Computed values

| Compound | Case | Functional | Remark | Result |
|---|---|---|---|---|
| α-cristobalite SiO2(101) with 4.9 single silanols per nm² | reaction O-H* + SiMe3(OMe) → O-SiMe2(OMe)* + CH4 (first ligand exchange), 1.63 nm² cell | ωB97M-V//r2SCAN+rVV10 with a CCSD(T) cluster correction | not checked against measurements | ΔE_ads before reaction (negative if bound) -0.81 eV; E(separated products) − E(separated reactants) -1.91 eV; E(adsorbed products) − E(separated reactants), before desorption -2.11 eV; E_des of the gaseous product 0.19 eV |
| chlorine-terminated Si(001)-2×1 surface | reaction GeH2(g) + Cl* → GeH2Cl* (insertion in a surface bond) at a surface Ge atom next to Ge, 2.36 nm² surface cell | ωB97M-V//r2SCAN+rVV10 | not checked against measurements | ΔE_ads before reaction (negative if bound) -0.47 eV; reaction energy from separated reactants to product -2.13 eV |
| β-Si₃N₄(0001) terminated with 6.0 NH₂ and 6.0 NH groups per nm² | reaction N-H* + Si(nPr)(OMe)3 → N-Si(nPr)(OMe)2* + MeOH (first ligand exchange), 1.50 nm² surface cell | HSE06-D3(BJ)//r2SCAN+rVV10 | not checked against measurements | ΔE_ads before reaction (negative if bound) -0.82 eV; E(separated products) − E(separated reactants) -0.19 eV; reaction energy from separated reactants to separated products, best site found -0.30 eV; E(adsorbed products) − E(separated reactants), before desorption -0.67 eV; E_des of the gaseous product 0.48 eV |
| (111) surface of silicon with every outermost atom terminated by a single hydrogen atom | etch step (*Si)GeH2Cl + HF(g) → *SiH + GeH2ClF(g) (HF breaking the last Ge-Si back bond), 1.15 nm² surface cell | RPBE//r2SCAN+rVV10 | not checked against measurements | energy of adsorption before reaction (negative = favourable) -0.12 eV; net energy change from isolated reactants to isolated products -0.35 eV; reaction energy ΔEr (free reactants to adsorbed products, desorption excluded) -0.26 eV; desorption energy of the gas-phase product -0.09 eV |
| H-covered Ge(110) | reaction AsH3(g) + H* → AsH2* + H2(g) (exchange with a surface group; the two bonds swap partners) at a surface Ge atom, 1.36 nm² cell | r2SCAN+rVV10 | not checked against measurements | ΔE_ads before reaction (negative if bound) -0.15 eV; E(separated products) − E(separated reactants) -0.49 eV; E(adsorbed products) − E(separated reactants), before desorption -0.52 eV; E_des of the gaseous product 0.04 eV |
| amorphous AlOF | ligand transfer F* + TiCl4 → Cl* + TiFCl3, which hands Cl to a top Al atom (originally bonded to 4 F and 2 O), 1.39 nm² cell | rev-vdW-DF2//r2SCAN+rVV10 | not checked against measurements; one site of one small amorphous model; the starting site has a lower form | adsorption energy of the reactant in the initial state, negative when bound -1.24 eV; energy of the adsorbed products relative to the separated reactants, before desorption -0.22 eV; reaction energy from the separated reactants to the separated products, in the surface's lowest form found 0.11 eV |
| bare (1̄11) surface of monoclinic HfO₂ | reaction ZrCl4 → ZrCl3* + Cl* (dissociative adsorption), 1.31 nm² surface cell | rev-vdW-DF2//r2SCAN+rVV10 | not checked against measurements | ΔE_ads before reaction (negative if bound) -2.89 eV; reaction energy from separated reactants to product -2.61 eV |
| hydroxylated wurtzite ZnO(0001), OH_br density = 5.6 nm⁻² (br = bridging) | reaction O-H* + Ga(NMe2)3 → O-Ga(NMe2)2* + HNMe2 (first ligand exchange), 1.08 nm² surface cell | RPBE//r2SCAN+rVV10 | not checked against measurements; the polar slab has an unscreened field | ΔE_ads before reaction (negative if bound) -0.41 eV; E(separated products) − E(separated reactants) -1.15 eV; reaction energy from separated reactants to separated products, best site found -1.26 eV; E(adsorbed products) − E(separated reactants), before desorption -1.26 eV; E_des of the gaseous product 0.11 eV |
| (0001) face of 4H-SiC with every outermost silicon atom terminated by a single OH | etch step (*C)3Si(OH) + H2O(g) → (*C)2Si(OH)2 + *CH (H2O breaking the Si-C back bond), 0.98 nm² surface cell | HSE06-D3(BJ)//r2SCAN+rVV10 with a ωB97M-V cluster correction | not checked against measurements; on the hexagonally stacked one of this polytype's two terraces | energy of adsorption before reaction (negative = favourable) -0.41 eV; product energy relative to the separated reactants 1.94 eV |
| unpassivated GaAs(110) surface | reaction MoO2Cl2 → MoO2Cl* + Cl* (dissociative adsorption), 1.35 nm² surface cell | HSE06-D3(BJ)//r2SCAN+rVV10 | not checked against measurements | ΔE_ads before reaction (negative if bound) -1.60 eV; reaction energy from separated reactants to product -1.99 eV |